Calculated properties

Within r²SCAN, Ba3Ge5 in Cmcm, no. 63 is found to have a flat-surface solar absorptance of 59 %, a −ε1/ε2 at 555 nm of 0.00, a R(555 nm) of 41 %, a T_vis (daylight, 10 nm thick film) of 34 %, a difference in reflectivity between polarization directions at a wavelength of 555 nm of 7 points and an intermediate-to-maximum principal plasma frequency ratio of 0.91.
Within r2SCAN+rVV10, Ag4VO4 in I-4, no. 82 is found to have a flat-surface solar absorptance of 76 %, a −ε1/ε2 at 633 nm of 0.00, a R(633 nm) of 20 % and a difference in reflectivity between polarization directions at a wavelength of 633 nm of 9 points.
Within r²SCAN, Ni2AlSi3 in Pn-3m, no. 224 is found to have a flat-surface solar absorptance of 46 %, a −ε1/ε2 at 633 nm of 0.00, a R(633 nm) of 39 %, a T_vis (daylight, 10 nm thick film) of 30 %, a difference in reflectivity between polarization directions at a wavelength of 633 nm of 0 points and a mean interband contribution to Im ε between 800 and 2500 nm of 10.9.
Within r²SCAN, CsBaSn4 in F-43m, no. 216 is found to have a flat-surface solar absorptance of 25 %, a −ε1/ε2 at 555 nm of 0.99, a R(555 nm) of 63 %, a T_vis (daylight, 10 nm thick film) of 46 %, a difference in reflectivity between polarization directions at a wavelength of 555 nm of 0 points and an intermediate-to-maximum principal plasma frequency ratio of 1.
Within r²SCAN, Mg5Pd in P4/mmm, no. 123 is found to have a flat-surface solar absorptance of 17 %, a −ε1/ε2 at 532 nm of 2.41, a R(532 nm) of 85 % and a T_vis (daylight, 10 nm thick film) of 24 %.
Ba2Hg2Zn in Immm was studied in r2SCAN+rVV10, where its flat-surface solar absorptance equals 39 %, its −ε1/ε2 at 555 nm equals 1.10, its R(555 nm) equals 62 %, its T_vis (daylight, 10 nm thick film) equals 48 %, its difference in reflectivity between polarization directions at a wavelength of 555 nm equals 39 points and its intermediate-to-maximum principal plasma frequency ratio equals 0.80.
Th2SbN2 in I4/mmm, no. 139 was studied in r2SCAN+rVV10, where its flat-surface solar absorptance equals 61 %, its −ε1/ε2 at 633 nm equals 0.00 and its R(633 nm) equals 16 %.
Within r²SCAN, Mg2Au2Al in I4mm, no. 107 is found to have a flat-surface solar absorptance of 20 %, a −ε1/ε2 at 350 nm of 1.39, a R(350 nm) of 69 %, a T_vis (daylight, 10 nm thick film) of 21 %, a difference in reflectivity between polarization directions at a wavelength of 350 nm of 0 points and an intermediate-to-maximum principal plasma frequency ratio of 1.